Simulation summary

The band of the Si-O stretch of O bonded to Hf and Si (mixed with the Hf-O stretch of O bonded to Hf and Si; one mode per cell) at the reacting site after the step O-H* + HfCl4 → O-HfCl3* + HCl on α-quartz SiO2(0001) with 9.7 geminal silanols per nm² (1.4 nm² cell) was studied in r2SCAN+rVV10 (remark: such values missed their lab check in r2SCAN+rVV10; the product may have lower forms), where its harmonic vibrational frequency equals 1033 cm^-1 and its harmonic frequency ω of the deuterated analog (D for H) equals 1035 cm^-1.